DFT results

| Compound | System | Method | Quadrupole coupling eQVzz/h of ²⁵Mg [MHz] | Net spin on the atom (in its Voronoi cell) [electrons] |
|---|---|---|---|---|
| MgO (magnesium oxide) | nearest-neighbor V_{O}–Sc_{Mg} pair, charge 0, spin 1/2, about C2v symmetry, nucleus: Mg with 5 O at 2.07 to 2.13 Å, 2.94 Å from the atom with the most spin, mean of 2 alike | DD-PBE0 on HSE06 geometries | -0.90 | 0.009 |